Calculated properties

r2SCAN+rVV10 gives two-layer NbNiTe$_5$ an out-of-plane interlayer stiffness of 59.3 GPa/nm, a shear stiffness per unit area of 11.1 GPa/nm and an interlayer distance between facing atomic planes of 2.253 Å.
r2SCAN+rVV10 predicts that bilayer Nb3Cl8 (remark: this method failed a lab check: normal stiffness) has an out-of-plane interlayer stiffness of 54.3 GPa/nm.
r2SCAN+rVV10 predicts that two-layer NbOsSe$_4$ has an out-of-plane interlayer stiffness of 58.7 GPa/nm, a shear stiffness per unit area of 20.9 GPa/nm and an interlayer distance between facing atomic planes of 2.666 Å.
r2SCAN+rVV10 predicts that two-layer Ta$_2$PdS$_6$ has an out-of-plane interlayer stiffness of 63.4 GPa/nm, a shear stiffness per unit area of 26.0 GPa/nm and an interlayer distance between facing atomic planes of 2.273 Å.
r2SCAN+rVV10 predicts that two-layer NiTeSe has an out-of-plane interlayer stiffness of 125.4 GPa/nm, a shear stiffness per unit area of 24.8 GPa/nm and an interlayer distance between facing atomic planes of 2.582 Å.
r2SCAN+rVV10 gives two-layer MoMnTeO$_6$ (remark: this method failed a lab check: normal stiffness) an out-of-plane interlayer stiffness of 114.5 GPa/nm.
r2SCAN+rVV10 gives bilayer Sb (remark: this method failed a lab check: normal stiffness) an out-of-plane interlayer stiffness of 74.5 GPa/nm.
r2SCAN+rVV10 predicts that bilayer TcO3F (remark: this method failed a lab check: normal stiffness) has an out-of-plane interlayer stiffness of 61.6 GPa/nm.
r2SCAN+rVV10 gives two-layer NiO$_2$ (remark: this method failed a lab check: normal stiffness) an out-of-plane interlayer stiffness of 97.7 GPa/nm.
r2SCAN+rVV10 predicts that bilayer LiAuI4 (remark: this method failed a lab check: normal stiffness) has an out-of-plane interlayer stiffness of 43.5 GPa/nm.
r2SCAN+rVV10 gives two-layer CoCl$_2$ (remark: this method failed a lab check: normal stiffness) an out-of-plane interlayer stiffness of 49.7 GPa/nm.
r2SCAN+rVV10 gives bilayer IrNiTe4 an out-of-plane interlayer stiffness of 101.4 GPa/nm, a shear stiffness per unit area of 27.1 GPa/nm and an interlayer distance between facing atomic planes of 2.605 Å.